According to ωB97M-V//ωB97X-D3(BJ), gaseous SnMe3(vinyl) (name: trimethyl(vinyl)tin) has a C 2p component of the MO emptied upon vertical ionization of 85 %, a Sn 5p component of the MO emptied upon vertical ionization of 8 % and a root-mean-square radius of the orbital emptied on vertical ionisation of 2.4 Å.
At the ωB97M-V//ωB97X-D3(BJ) level, gaseous GaH2Me (name: dihydrido(methyl)gallium) shows a C 2p component of the MO emptied upon vertical ionization of 53 %, a H 1s component of the MO emptied upon vertical ionization of 24 %, a Ga 4p component of the MO emptied upon vertical ionization of 16 % and a root-mean-square radius of the orbital emptied on vertical ionisation of 1.7 Å.
According to ωB97M-V//ωB97X-D3(BJ), gaseous SnH3Me (name: trihydrido(methyl)tin) has a C 2p component of the MO emptied upon vertical ionization of 54 %, a Sn 5p component of the MO emptied upon vertical ionization of 24 %, a H 1s component of the MO emptied upon vertical ionization of 18 % and a root-mean-square radius of the orbital emptied on vertical ionisation of 1.7 Å.
According to ωB97M-V//ωB97X-D3(BJ), gaseous GeMe3(vinyl) (name: trimethyl(vinyl)germane) has a C 2p component of the MO emptied upon vertical ionization of 91 %, a Ge 4p component of the MO emptied upon vertical ionization of 4 % and a root-mean-square radius of the orbital emptied on vertical ionisation of 2.1 Å.
At the ωB97M-V//ωB97X-D3(BJ) level, gaseous Pd(allyl) (name: (allyl)palladium) shows a C 2p component of the MO emptied upon vertical ionization of 67 %, a Pd 4d component of the MO emptied upon vertical ionization of 29 % and a root-mean-square radius of the orbital emptied on vertical ionisation of 1.9 Å.
At the ωB97M-V//ωB97X-D3(BJ) level, gaseous Ni(MeCp)F (name: fluoro(methylcyclopentadienyl)nickel) (remark: spin-contaminated) shows a C 2p component of the MO emptied upon vertical ionization of 83 %, a Ni 3d component of the MO emptied upon vertical ionization of 9 %, a H 1s component of the MO emptied upon vertical ionization of 4 % and a root-mean-square radius of the orbital emptied on vertical ionisation of 1.9 Å.
At the ωB97M-V//ωB97X-D3(BJ) level, gaseous GaMe2(OCH2CF3) (name: dimethyl(2,2,2-trifluoroethoxo)gallium) shows a C 2p component of the MO emptied upon vertical ionization of 48 %, an O 2p component of the MO emptied upon vertical ionization of 33 %, a H 1s component of the MO emptied upon vertical ionization of 7 %, a Ga 4p component of the MO emptied upon vertical ionization of 4 % and a root-mean-square radius of the orbital emptied on vertical ionisation of 2.0 Å.
According to ωB97M-V//ωB97X-D3(BJ), gaseous CrO2HEt (name: ethylhydridodioxochromium) has a C 2p component of the MO emptied upon vertical ionization of 49 %, a Cr 3d component of the MO emptied upon vertical ionization of 25 %, an O 2p component of the MO emptied upon vertical ionization of 15 %, a H 1s component of the MO emptied upon vertical ionization of 7 % and a root-mean-square radius of the orbital emptied on vertical ionisation of 1.6 Å.
According to ωB97M-V//ωB97X-D3(BJ), gaseous Zr(allyl)Cl3 (name: (allyl)trichlorozirconium) has a C 2p component of the MO emptied upon vertical ionization of 67 %, a Zr 4d component of the MO emptied upon vertical ionization of 15 %, a Cl 3p component of the MO emptied upon vertical ionization of 15 % and a root-mean-square radius of the orbital emptied on vertical ionisation of 2.0 Å.
At the ωB97M-V//ωB97X-D3(BJ) level, gaseous SiCpH3 (name: (cyclopentadienyl)silane) shows a C 2p component of the MO emptied upon vertical ionization of 97 % and a root-mean-square radius of the orbital emptied on vertical ionisation of 1.7 Å.
At the ωB97M-V//ωB97X-D3(BJ) level, gaseous norbornadiene (name: bicyclo[2.2.1]hepta-2,5-diene) shows a C 2p component of the MO emptied upon vertical ionization of 96 % and a root-mean-square radius of the orbital emptied on vertical ionisation of 1.8 Å.
At the ωB97M-V//ωB97X-D3(BJ) level, gaseous TiCl3(OSiMe3) (name: trichloro(trimethylsiloxo)titanium) shows a C 2p component of the MO emptied upon vertical ionization of 51 %, an O 2p component of the MO emptied upon vertical ionization of 19 %, a Cl 3p component of the MO emptied upon vertical ionization of 9 %, a Si 3p component of the MO emptied upon vertical ionization of 9 %, a H 1s component of the MO emptied upon vertical ionization of 6 % and a root-mean-square radius of the orbital emptied on vertical ionisation of 2.2 Å.